crystal	space group	system	theory	remark	result
wurtzite GaN	P63mc	Ca on Ga's site next to P on N's site, charge +1, C1 symmetry, local vibrational mode: the 3rd highest of 3, in a phonon gap	RPBE at r²SCAN's lattice	its lab check passed, but had no case like this	ω_harm 431 cm⁻¹
(0001) face of beta-Si3N4 carrying 6.0 NH2 sites and 6.0 NH sites per nm²	-	band of the twist of NH2 bonded to two Si (mixed with the Mo-N stretch of N bonded to Mo and Si; the higher in wavenumber of 2 such; one mode per cell) at the reacting site after the step N-H* + MoF6 → N-MoF5* + HF, computational cell 1.5 nm² in area	rev-vdW-DF2	such values missed their lab check in r2SCAN+rVV10; the product may have lower forms	harmonic vibrational wavenumber ν̃ 1121 cm⁻¹